Simulation summary

r²SCAN predicts that OsPa2Si2 [No. 71] has an imaginary part of the dielectric constant due to interband transitions at 0.5 eV of 75, an imaginary part of the dielectric constant due to interband transitions at 0.75 eV of 57, an imaginary part of the dielectric constant due to interband transitions at 1 eV of 46, an imaginary part of the dielectric constant due to interband transitions at 1.25 eV of 41, an imaginary part of the dielectric constant due to interband transitions at 1.5 eV of 31 and an imaginary part of the dielectric constant due to interband transitions at 2 eV of 22.
r²SCAN predicts that NiLuC2 [No. 38] has an imaginary part of the dielectric constant due to interband transitions at 0.5 eV of 2.4, an imaginary part of the dielectric constant due to interband transitions at 0.75 eV of 6.2, an imaginary part of the dielectric constant due to interband transitions at 1 eV of 6.2, an imaginary part of the dielectric constant due to interband transitions at 1.25 eV of 6.7, an imaginary part of the dielectric constant due to interband transitions at 1.5 eV of 8.6 and an imaginary part of the dielectric constant due to interband transitions at 2 eV of 15.
r²SCAN gives TiCu2AgS4 [No. 121] an imaginary part of the dielectric constant due to interband transitions at 3 eV of 13 and an imaginary part of the dielectric constant due to interband transitions at 5 eV of 2.9.
r²SCAN gives Co4Ca3Si4 [No. 217] an imaginary part of the dielectric constant due to interband transitions at 3 eV of 12 and an imaginary part of the dielectric constant due to interband transitions at 5 eV of 8.5.
r²SCAN gives Ta4C2AsP [P-6m2] an imaginary part of the dielectric constant due to interband transitions at 3 eV of 15 and an imaginary part of the dielectric constant due to interband transitions at 5 eV of 11.
r²SCAN gives Al12IrSc4 [No. 229] an imaginary part of the dielectric constant due to interband transitions at 0.5 eV of 81, an imaginary part of the dielectric constant due to interband transitions at 0.75 eV of 49, an imaginary part of the dielectric constant due to interband transitions at 1 eV of 46, an imaginary part of the dielectric constant due to interband transitions at 1.25 eV of 37, an imaginary part of the dielectric constant due to interband transitions at 1.5 eV of 27 and an imaginary part of the dielectric constant due to interband transitions at 2 eV of 27.
r²SCAN gives InZr4C3 [No. 194] an imaginary part of the dielectric constant due to interband transitions at 3 eV of 13 and an imaginary part of the dielectric constant due to interband transitions at 5 eV of 9.3.
r²SCAN predicts that Al4Pt3Ca2Ge [No. 115] has an imaginary part of the dielectric constant due to interband transitions at 3 eV of 6.0 and an imaginary part of the dielectric constant due to interband transitions at 5 eV of 6.4.
r²SCAN gives ErAuPb [F-43m] an imaginary part of the dielectric constant due to interband transitions at 0.5 eV of 9.6, an imaginary part of the dielectric constant due to interband transitions at 0.75 eV of 12, an imaginary part of the dielectric constant due to interband transitions at 1 eV of 12, an imaginary part of the dielectric constant due to interband transitions at 1.25 eV of 14, an imaginary part of the dielectric constant due to interband transitions at 1.5 eV of 22 and an imaginary part of the dielectric constant due to interband transitions at 2 eV of 32.
r²SCAN gives ordered Mg0.5Zn0.5Rh2Al [No. 123] an imaginary part of the dielectric constant due to interband transitions at 0.5 eV of 26, an imaginary part of the dielectric constant due to interband transitions at 0.75 eV of 18, an imaginary part of the dielectric constant due to interband transitions at 1 eV of 17, an imaginary part of the dielectric constant due to interband transitions at 1.25 eV of 15, an imaginary part of the dielectric constant due to interband transitions at 1.5 eV of 15 and an imaginary part of the dielectric constant due to interband transitions at 2 eV of 15.
r²SCAN predicts that InIrCoZr [No. 216] has an imaginary part of the dielectric constant due to interband transitions at 0.5 eV of 41, an imaginary part of the dielectric constant due to interband transitions at 0.75 eV of 23, an imaginary part of the dielectric constant due to interband transitions at 1 eV of 11, an imaginary part of the dielectric constant due to interband transitions at 1.25 eV of 14, an imaginary part of the dielectric constant due to interband transitions at 1.5 eV of 14 and an imaginary part of the dielectric constant due to interband transitions at 2 eV of 12.
r²SCAN predicts that PtIrW [No. 44] has an imaginary part of the dielectric constant due to interband transitions at 0.5 eV of 23, an imaginary part of the dielectric constant due to interband transitions at 0.75 eV of 32, an imaginary part of the dielectric constant due to interband transitions at 1 eV of 29, an imaginary part of the dielectric constant due to interband transitions at 1.25 eV of 32, an imaginary part of the dielectric constant due to interband transitions at 1.5 eV of 37 and an imaginary part of the dielectric constant due to interband transitions at 2 eV of 33.